Simulation summary

Crystal	Symmetry	Method	Remark	Total magnetic moment per atom [μB/atom]
NpTl<sub>3</sub>F<sub>8</sub>	I4/mmm	DFT (r2SCAN)	the magnetic order is undecided	0.17
Ba4Cu3MoO12	C2/m	DFT (r2SCAN)	-	0.00
caesium chromium tribromide	C2/c	r2SCAN+U+rVV10	-	0.00
RbMn2AsPo	I4mm	DFT (PBEsol)	-	0.00
Fe<sub>8</sub>Cs<sub>3</sub>As<sub>8</sub>	P4/mmm	DFT (r2SCAN)	-	0.00
Ta<sub>2</sub>Hf<sub>3</sub>Mn<sub>2</sub>O<sub>13</sub>	Cm	DFT (PBE)	-	0.00
Au<sub>2</sub>HgTeS	P3<sub>1</sub>	r2SCAN+rVV10	-	0.00
potassium metathioborate	C2/c	r2SCAN+rVV10	-	0.00